With r2SCAN+rVV10, we obtain for a surface Ge atom (bonded to H and 2 Ge, and to In of the adsorbate; 1.3 Å below the adsorbate-free surface's top heavy atom) beside reacted InMe3 (split into C2H6In (on Ge and O) and CH3 (on Si)) on Si0.5Ge0.5(100), with OH on each dimer's Si and H on its Ge, on alternate sides of the row (coverage 0.82 per nm²) (remark: one random arrangement of the alloy; other products may be lower) a bond distance R(Ge–H) of 1.56 Å, a min. Ge-Ge bond distance of 2.46 Å, a longest Ge-Ge bond distance of 2.49 Å and a d(Ge–In_ads) of 2.67 Å. Calculations on a Ge atom (in GeH; bonded to H, and to 4 W of the surface) of reacted GeH4 (split into GeH (on W) and 3 × H (on W)) on pristine tungsten (110) substrate (surface concentration Γ = 0.88 nm⁻²) with r2SCAN+rVV10 (remark: other products may be lower) yield a bond distance R(Ge–H) of 1.53 Å, a min. Ge-W bond length (to surface) of 2.51 Å, a longest Ge–W bond length to the surface of 2.95 Å and a height z (z = 0 at the top heavy atom of the adsorbate-free surface) of 1.9 Å. With r2SCAN+rVV10, we obtain for a Ge atom (bonded to 2 H) of gaseous germylene (GeH2) (free molecule) a bond distance R(Ge–H) of 1.58 Å.